At the ωB97M-V//ωB97X-D3(BJ) level, the gas-phase dissociation SiCl2(OtBu) → SiCl(OtBu) + Cl (remark: not checked against measurements) shows a dissociation energy at 0 K of 2.61 eV.